methylated amorphous SiO2 (a model of SiOCH), with 2.8 Si-CH3 and 1.4 OH per nm², carrying the product of O-H* + RuCpEt(CO)2 → O-RuEt(CO)2* + CpH, reaction RuEt(CO)2* + H2 → RuH(CO)2* + C2H6, at a gas pressure of 10 Pa, in a 1.45 nm² simulation cell
functional: transition-state theory on r2SCAN+rVV10
remark: not checked against measurements; one patch of a glass that a learned potential made; the adsorbed molecule has a nearly broken bond; the slab may have a lower form
Arrhenius parameter E_a for the rate constant from the adsorbed state at 250 °C: 0.06 eV
log10 of the forward prefactor in s⁻¹ at 250 °C, with the adsorbed state as the initial state: 12.4
log10 of the rate constant from the adsorbed state in s⁻¹ at 250 °C: 11.9

clean (111) surface of copper, reaction [C2F3O2]* + Ru(tmm)(CO)3 → [C2F3O2]Ru(tmm)(CO)2* + CO (Ru(tmm)(CO)3 = tricarbonyl(trimethylenemethane)ruthenium) at a full inhibitor layer of CF3COOH (bound by CF3COOH → C2O2F3* + ½ H2; 6.1 per nm²), at a gas pressure of 10 Pa, in a 1.48 nm² simulation cell
functional: transition-state theory on r2SCAN+rVV10
remark: not checked against measurements; a higher saddle may lie on the way; a spectator ligand has slipped on or left its metal; with estimated vibrations
Arrhenius parameter E_a for the rate constant from the adsorbed state at 250 °C: 2.66 eV
log10 of the forward prefactor in s⁻¹ at 250 °C, with the adsorbed state as the initial state: 13.0
log10 of the rate constant from the adsorbed state in s⁻¹ at 250 °C: -12.6
log10 of the reverse rate constant in s⁻¹ at 250 °C: 10.8
base-10 logarithm of the reactive sticking coefficient, 250 °C: -28.0

amorphous Si3N4 with 4.3 NH2 and 4.3 NH per nm², carrying the product of Mo(C6H6)2 → Mo(C6H6)* + C6H6, reaction Mo(C6H6)* + H2 → MoH(C6H6)* + H* (with that H on an atom that held the fragment, with further changes of bonds), at a gas pressure of 10 Pa, in a 1.16 nm² simulation cell
functional: transition-state theory on HSE06-D3(BJ)//r2SCAN+rVV10
remark: not checked against measurements; a lower path may exist; includes a rearrangement of the surface; its edge-sharing tetrahedra may be unusually reactive; one patch of a glass that a learned potential made; the adsorbed molecule has a nearly broken bond; the precursor's own reaction is doubtful; the slab has a lower form
Arrhenius parameter E_a for the rate constant from the adsorbed state at 250 °C: 1.53 eV
log10 of the rate constant from the adsorbed state in s⁻¹ at 250 °C: -1.8
log10(r_fwd / s⁻¹) per site at 250 °C, reverse reaction neglected: -10.8

bare amorphous HfO2, reaction Hf(NMe2)4 → Hf(NMe2)3* + NMe2* (Hf(NMe2)4 = tetrakis(dimethylamido)hafnium), 1.19 nm² cell, gas at 10 Pa
functional: transition-state theory on r2SCAN+rVV10
remark: this method missed its lab check on sticking probabilities; one patch of a glass that a learned potential made; other bonds change too; the adsorbed molecule has a nearly broken bond
Arrhenius parameter E_a for the rate constant from the adsorbed state at 250 °C: 0.41 eV
log10 of the forward prefactor in s⁻¹ at 250 °C, with the adsorbed state as the initial state: 13.4
log10 of the rate constant from the adsorbed state in s⁻¹ at 250 °C: 9.5

bare W(110), reaction Hf(NEtMe)4 → C12H31HfN4* + H* (by C-H scission; Hf(NEtMe)4 = tetrakis(ethylmethylamido)hafnium) at a full inhibitor layer of butanethiol (bound by BuSH → C4H9* + S* + ½ H2; 2.7 per nm²), less one molecule per cell,, 1.48 nm² cell, gas at 10 Pa
functional: transition-state theory on rev-vdW-DF2//r2SCAN+rVV10
remark: not checked against measurements; with estimated vibrations
Arrhenius parameter E_a for the rate constant from the adsorbed state at 250 °C: 0.25 eV
log10 of the rate constant from the adsorbed state in s⁻¹ at 250 °C: 7.0
base-10 logarithm of the reactive sticking coefficient, 250 °C: -4.4

bare Ru(0001), reaction Ru(EtCp)2 → C14H17Ru* + H* (by C-H scission; Ru(EtCp)2 = bis(ethylcyclopentadienyl)ruthenium) at a full inhibitor layer of acetylacetone (enol) (bound by Hacac → C5H7O2* + ½ H2; 2.5 per nm²), less one molecule per cell,, 1.57 nm² cell, gas at 10 Pa
functional: transition-state theory on optB88-vdW//r2SCAN+rVV10
remark: not checked against measurements; with estimated vibrations
Arrhenius parameter E_a for the rate constant from the adsorbed state at 250 °C: 0.59 eV
log10 of the rate constant from the adsorbed state in s⁻¹ at 250 °C: 7.1
log10 of the reverse rate constant in s⁻¹ at 250 °C: 8.0
base-10 logarithm of the reactive sticking coefficient, 250 °C: -0.7

bare TiN(100) slab, reaction [C2H6N]* + Ru(EtCp)(dmpd) → dmpd* + [C2H6N]Ru(EtCp) (Ru(EtCp)(dmpd) = (2,4-dimethylpentadienyl)(ethylcyclopentadienyl)ruthenium) at a full inhibitor layer of bis(dimethylamino)dimethylsilane (bound by SiMe2(NMe2)2 → SiC4H12N* + C2H6N*; 1.1 per nm²), at a gas pressure of 10 Pa, in a 1.78 nm² simulation cell
functional: transition-state theory on r2SCAN+rVV10
remark: not checked against measurements; a higher saddle may lie on the way; a structure isn't fully relaxed; an upper limit; from a constrained structure, not a true saddle; its electronic state is in doubt; the true top may be higher; with estimated vibrations
Arrhenius parameter E_a for the rate constant from the adsorbed state at 250 °C: 3.68 eV
log10 of the forward prefactor in s⁻¹ at 250 °C, with the adsorbed state as the initial state: 13.6
log10 of the rate constant from the adsorbed state in s⁻¹ at 250 °C: -21.9

a-Ta2O5 with an OH site density of 4.7 sites/nm², reaction OH* + BuSH → SBu* + H2O (BuSH = butanethiol), at a gas pressure of 10 Pa, in a 1.27 nm² simulation cell
functional: transition-state theory on r2SCAN+rVV10
remark: this method missed its lab check on sticking probabilities; a lower path may exist; one patch of a glass that a learned potential made; the slab has a lower form
Arrhenius parameter E_a for the rate constant from the adsorbed state at 250 °C: 1.01 eV
log10 of the forward prefactor in s⁻¹ at 250 °C, with the adsorbed state as the initial state: 12.3
log10 of the rate constant from the adsorbed state in s⁻¹ at 250 °C: 2.5
log10 of the reverse rate constant in s⁻¹ at 250 °C: 7.2
base-10 logarithm of the reactive sticking coefficient, 250 °C: -4.7

bare Pt(111), reaction Hf(NMe2)4 → C8H23HfN4* + H* (by C-H scission; Hf(NMe2)4 = tetrakis(dimethylamido)hafnium), 1.07 nm² cell, gas at 10 Pa
functional: transition-state theory on r2SCAN+rVV10
remark: this method missed its lab check on sticking probabilities; its electronic state is in doubt
Arrhenius parameter E_a for the rate constant from the adsorbed state at 250 °C: 0.62 eV
log10 of the forward prefactor in s⁻¹ at 250 °C, with the adsorbed state as the initial state: 13.9
log10 of the rate constant from the adsorbed state in s⁻¹ at 250 °C: 7.9
log10 of the reverse rate constant in s⁻¹ at 250 °C: 8.3
base-10 logarithm of the reactive sticking coefficient, 250 °C: 0.0

a-Al2O3 with an OH site density of 7.2 sites/nm², reaction O-H* + SiMe2(NMe2)2 → O-SiMe2(NMe2)* + HNMe2 (SiMe2(NMe2)2 = bis(dimethylamino)dimethylsilane), at a gas pressure of 10 Pa, in a 1.11 nm² simulation cell
functional: transition-state theory on ωB97M-V//r2SCAN+rVV10
remark: r2SCAN+rVV10 missed its lab check on sticking probabilities; a higher saddle may lie on the way; one patch of a glass that a learned potential made; the slab has a lower form
Arrhenius parameter E_a for the rate constant from the adsorbed state at 250 °C: 0.91 eV
log10 of the rate constant from the adsorbed state in s⁻¹ at 250 °C: 2.9
log10 of the reverse rate constant in s⁻¹ at 250 °C: 11.1
base-10 logarithm of the reactive sticking coefficient, 250 °C: -4.9